First-principles data

Within r2SCAN+D4, a Bi8Se(01-11) slab [P-3m1] is found to have a surface energy γ of 0.3 J/m2.